First-principles data

Compound; Symmetry; Case; Functional; Remark; Result
Zn2TiO4; P4322; -; py-sc-fermi, on r²SCAN's energies with HSE06's band edges; -; "log10 of the electron carrier density n (cm⁻³) at 300 K 8.5; E_C − E_F at 300 K 0.68 eV; log₁₀ N_D (dissolved donors, cm⁻³) 20.4"
rock-salt strontia; Fm-3m; -; py-sc-fermi, on r²SCAN's energies with HSE06's band edges; -; "log10 of the electron carrier density n (cm⁻³) at 300 K 19.5; E_C − E_F at 300 K -0.01 eV; log₁₀ N_D (dissolved donors, cm⁻³) 19.5"
orthorhombic dicalcium germanide; -; -; py-sc-fermi, on r²SCAN's energies with HSE06's band edges; -; "log10 of the electron carrier density n (cm⁻³) at 300 K 19.7; E_C − E_F at 300 K -0.11 eV; log₁₀ N_D (dissolved donors, cm⁻³) 19.7"
ZrSn4O10; P-1; put: donor, on: cation, density: saturated, kelvin: 300, level: hse06; py-sc-fermi, on HSE06's dopant levels and band edges; -; "log10 of the electron carrier density n (cm⁻³) at 300 K 18.8; log₁₀ N_D (dissolved donors, cm⁻³) 19.5; E_C − E_F at 300 K -0.02 eV"
β-thorium orthosilicate; -; -; py-sc-fermi, on r²SCAN's energies with HSE06's band edges; or less; log10 of the electron carrier density n (cm⁻³) at 300 K 0.00